Computed values

1. bare Ir(111), Cl atom (in ClP; bonded to P) of reacted PCl3 (split into ClP (on Ir) and 2 × Cl (on Ir)), coverage 0.98 per nm²: PBEsol ΔSCF on r²SCAN+rVV10 geometries (remark: its lab check passed, but had no case like this; other products may be lower) core-level Cl 2p3/2 binding energy (from the Fermi level, calibrated to one measured line) 198.88 eV
2. gas-phase dissociative electron attachment e⁻ + TiF4(OMe2) → TiF3(OMe2) + F⁻: ωB97M-V//ωB97X-D3(BJ) (remark: not checked against measurements) thermochemical threshold energy at 0 K 1.96 eV
3. 4H-SiC, V_Si-Hᵢ complex, 4H polytype, charge 0, spin 3/2, on the hexagonal site of Si, about C3v symmetry, nucleus: C with 3 Si at 1.84 to 1.85 Å, with the most spin, mean of 3 alike: PBEsol on HSE06 geometries (remark: a state with opposed spins is lower; not HSE06's ground state) isotropic ¹³C hyperfine coupling a 25.7 MHz, axial ¹³C hyperfine coupling b (A∥ = a + 2b) 18.6 MHz, net spin on the atom (in its Voronoi cell) 0.647 electrons
4. reaction Ti(N(CH3)2)2(Cp)* → Ti(N(CH3)2)2* + (Cp)* on Al-terminated Al3Ti(110): harmonic transition-state theory on RPBE//rev-vdW-DF2 (remark: the saddle has no imaginary mode on a rigid slab; a much lower path may exist; DFT didn't follow the whole path) log10 of the forward rate constant in s⁻¹ (200 °C) -1.8, log10 of the forward rate constant in s⁻¹ (300 °C) 1.0, log10 of the forward rate constant in s⁻¹ (400 °C) 3.0, log10 of the backward rate constant in s⁻¹ (300 °C, per site at unit coverages) -1.3
5. α-Al2O3 (space group R-3c), interstitial O, charge -2: r²SCAN (remark: such values missed their lab check) initial-state O 1s binding-energy shift from the perfect crystal (mean over 2 atoms 1.1 Å from the defect's centre) -2.06 eV, initial-state O 1s binding-energy shift from the perfect crystal (mean over 2 atoms 2.6 Å from the defect's centre) -0.43 eV, initial-state O 1s binding-energy shift from the perfect crystal (mean over 2 atoms 2.7 Å from the defect's centre) -0.70 eV, initial-state O 1s binding-energy shift from the perfect crystal (mean over 2 atoms 2.9 Å from the defect's centre) -1.55 eV, initial-state O 1s binding-energy shift from the perfect crystal (mean over 2 atoms 3.1 Å from the defect's centre) -1.12 eV, initial-state O 1s binding-energy shift from the perfect crystal (mean over 2 atoms 5.1 Å from the defect's centre) -1.12 eV
6. gas-phase ion-pair formation e⁻ + Pt(MeCp)Me3 → PtMe3⁺ + MeCp⁻ + e⁻: B2GP-PLYP-D3(BJ)//ωB97X-D3(BJ) (remark: not checked against measurements) thermochemical threshold energy at 0 K 8.26 eV
7. bare Ru(0001), O atom (in C6H5CoO; bonded to C, and to Ru of the surface) of reacted CoCp(CO)2 (split into C6H5CoO (on Ru) and CO (on Ru)), coverage 0.99 per nm²: RPBE ΔSCF on r²SCAN+rVV10 geometries (remark: not checked against measurements; other products may be lower) core-level O 1s binding-energy shift (relative to O bonded to C in gaseous CoCp(CO)2, after adding the adsorbate-free surface's work function) -3.11 eV
8. pristine W(110), S atom (bonded to H and C, and to 2 W of the surface) of intact adsorbed EtSH, θ = 0.88 nm⁻²: r²SCAN on r²SCAN+rVV10 geometries (remark: at best metastable, as a reacted form is lower) Bader charge of S (ground state) -0.26 e, Bader charge of S (with the core hole, counting its charge) -0.41 e, adsorbate's gain of Bader electrons with the core hole (which overstates the charge transfer) 0.77
9. SbO⁺ + OH⁻ channel in the electron-impact ion-pair dissociation of gas-phase SbO(OH): CCSD(T)//ωB97X-D3(BJ) (remark: not checked against measurements) thermochemical threshold energy at 0 K 9.90 eV
10. β-Ga₂O₃ (space group C2/m), C_O-Hᵢ complex, charge +3, at a 3-fold site of O, C1 but nearly Cs symmetry, local vibrational mode: the 2nd highest of 5, a bend or wag of H across its bond to C: r²SCAN harmonic wavenumber 1356 cm-1, harmonic wavenumber (D in place of the defect's H) 1063 cm-1, harmonic wavenumber (¹³C in place of ¹²C at the defect's C) 1348 cm-1
11. gas-phase dissociation SnCl3(OtBu)⁻ → SnCl2(OtBu) + Cl⁻: ωB97M-V//ωB97X-D3(BJ) (remark: not checked against measurements) dissociation energy at 0 K 2.17 eV
12. Ge–H bond-breaking reaction of GeH₂(SiH₃)–H, a cluster model for SiGe, with OH⁻(aq), with 3 extra water molecules treated explicitly, 1 mol L⁻¹ etchant, direct pathway involving no adduct: DLPNO-CCSD(T)/CBS//B3LYP-D4 plus ωB97M-V/SMD solvation (remark: this method missed its lab check; the change with temperature is unreliable; ωB97M-V's barriers for Ge and SiGe are far above those from measured etch rates) log10 of the Eyring rate per bond in s⁻¹ (80 °C, 1 mol/L of etchant) -8.1
13. beta-Si₃N₄, Al_Si-V_N complex, charge -1, spin 1/2, on the N site with 3 Si at a mean 1.73 Å, about Cs symmetry, nucleus: N with 3 Si at 1.73 to 1.76 Å, 3.6 Å from the atom with the most spin, mean of 2 alike: HSE06 isotropic ¹⁴N hyperfine coupling a 8.73 MHz, axial ¹⁴N hyperfine coupling b (A∥ = a + 2b) 0.80 MHz, quadrupole coupling eQVzz/h of ¹⁴N -2.36 MHz, field-gradient asymmetry η 0.18, net spin on the atom (in its Voronoi cell) 0.015 electrons, net s spin on the atom (in its PAW sphere) 0.003 electrons
14. loss of one Cl atom from adsorbed RuCl₃ to the surface, forming RuCl₂* and Cl*, on Al-terminated RuAl(100): harmonic transition-state theory on optB88-vdW//rev-vdW-DF2 (remark: the same calculation in rev-vdW-DF2 missed its lab check on barriers; a bond is so stretched that an adsorbate may be little more than its pieces) log10 of the forward rate constant in s⁻¹ (200 °C) 12.3, log10 of the forward rate constant in s⁻¹ (300 °C) 12.3, log10 of the forward rate constant in s⁻¹ (400 °C) 12.3
15. a C dangling bond (backed by three Si) with added NH2 near the interface of SiO2 on the polar faces of 4H-SiC, 0.9 Å into the 4H-SiC from interface 2, the C face, (000-1), of 4H-SiC against SiO2: HSE06 (remark: one site in one model; the site was built around H, so may be tight; a lower structure may be missing; not checked against measurements) binding energy (positive if bound) relative to a free NH2 radical (charge +1 before and after) 3.56 eV, binding energy (positive if bound) relative to a free NH2 radical (charge 0 before and after) 2.80 eV, binding energy (positive if bound) relative to a free NH2 radical (Fermi level at the VBM of 4H-SiC) 3.42 eV, binding energy (positive if bound) relative to a free NH2 radical (Fermi level at mid-gap of 4H-SiC) 2.80 eV, binding energy (positive if bound) relative to a free NH2 radical (Fermi level at the CBM of 4H-SiC) 1.51 eV
16. TiP-type ZrAs, structure optimized with r2SCAN: PBEsol + Boltzmann transport with a constant mean free path (remark: the same calculation in r2SCAN missed its lab check) ordinary weak-field Hall coefficient at 295 K (negative if electron-like) (field along a) -9.56 ×10⁻¹⁰ m³/C, ordinary weak-field Hall coefficient at 295 K (negative if electron-like) (field along c) -8.53 ×10⁻¹⁰ m³/C, ordinary weak-field Hall coefficient at 295 K (negative if electron-like) (averaged over directions) -9.22 ×10⁻¹⁰ m³/C
17. second reaction intermediate of Si–N bond cleavage by H2O, assisted by H₃PO₄, in the Si(NHSiH₃)₃-NH₂ cluster model of silicon nitride in water, 3 further explicit waters, etchant at 1 mol/L, associative path; at this point: adduct: ωB97M-V/SMD//B3LYP-D4 Si-N Wiberg bond order (bond to the leaving group) 0.41, intrinsic atomic orbital charge on the central Si 1.72 e, intrinsic atomic orbital charge on the leaving N -0.76 e, Si-O Wiberg bond order (new bond) 0.54
18. the gas-phase reaction VI → V + I: PBE0-D3(BJ) (remark: a ground state's spin is unsure) bond dissociation enthalpy at 298 K 329.7 kJ/mol, reaction entropy at 298 K and 1 bar 89 J/(mol K)
19. CH₂C(O)CHNCH₂O(ads) → CH₂C(O)CHNCHO(ads) + H(ads) on the Cu(111) surface: harmonic transition-state theory on RPBE//rev-vdW-DF2 log10 of the forward rate constant in s⁻¹ (200 °C) 1.7, log10 of the forward rate constant in s⁻¹ (300 °C) 3.6, log10 of the forward rate constant in s⁻¹ (400 °C) 5.0, log10 of the backward rate constant in s⁻¹ (300 °C, per site at unit coverages) 3.9
20. loss of one H atom from adsorbed Ni(CH₂CHCH₂)₂ to the surface, forming Ni(CH₂CHCH₂)(CH₂CHCH)* and H*, on Si-terminated NiSi₂(111): harmonic transition-state theory on rev-vdW-DF2 (remark: this method missed its lab check on barriers) log10 of the forward rate constant in s⁻¹ (200 °C) 0.5, log10 of the forward rate constant in s⁻¹ (300 °C) 2.6, log10 of the forward rate constant in s⁻¹ (400 °C) 4.2, log10 of the backward rate constant in s⁻¹ (300 °C, per site at unit coverages) 3.5, log10 of the reaction probability per collision from the gas (300 °C) 0.0
21. TiN (space group Fm3̄m), [221] tensile deformation with full transverse and shear relaxation: RPBE true tensile stress (at 1% tensile strain) 4.11 GPa, true tensile stress (at 2.5% tensile strain) 10.0 GPa, true tensile stress (at 5% tensile strain) 19.1 GPa, true tensile stress (at 7.5% tensile strain) 27.2 GPa, true tensile stress (at 10% tensile strain) 34.1 GPa, true tensile stress (at 12.5% tensile strain) 39.8 GPa
22. amorphous InGaZnO4, In atom (bonded to 5 O at 2.09 to 2.31 Å), defect-free, quenched sample 8: r²SCAN with semicore states (remark: such values missed their lab check, which had only other elements; a learned potential made the glass) quadrupole coupling C_Q of ¹¹⁵In 486 MHz
23. amorphous In-Ga-Zn-O (In:Ga:Zn = 2:1:3), In atom (bonded to 5 O; 3.65 Å from the defect) at interstitial H (charge -1; as a hydroxyl; nearest metals Zn at 2.5 Å, Zn at 2.5 Å, Zn at 2.6 Å, In at 2.7 Å and In at 2.7 Å): r²SCAN (remark: not checked against measurements; a learned potential made the glass; metals trap two of the electrons, and in HSE06 such forms are almost never as stable as charge +1; includes a lasting rearrangement of the glass; without the cell's charged background, about 0.2 eV higher per unit of positive charge; with the core hole its sign may differ) initial-state In 1s binding-energy shift (relative to its element's mean in the defect-free film) 0.23 eV, initial-state In 1s binding-energy shift (relative to the same atom without the defect) -0.09 eV
24. bcc W(110) / one sheet of 2H-MoS2 / bcc W(110) junction, listed from the bottom up, matched at 6:5:6 surface cells, strained by up to 1.2%, each crystal's close-packed rows turned from the last one's by 19° then 19°, taking the sheet's zigzag rows: r²SCAN + Landauer transport (remark: this method missed its lab check on sharp joins of pure metals; an idealized interface) specific resistance 3.28 fΩ m², mean electron reflection probability 72.7 %, Landauer conductance per area 0.2219 ×10¹⁵ S/m²